DFT results

With HSE, we obtain for a substitutional K impurity at the Ca site in calcium fluoride (CaF2) (space group Fm-3m, no. 225) (remark: a further charge may be stable; not checked against measurements) a highest stable charge state of 1 e and a q_min (lowest stable charge state) of -1 e.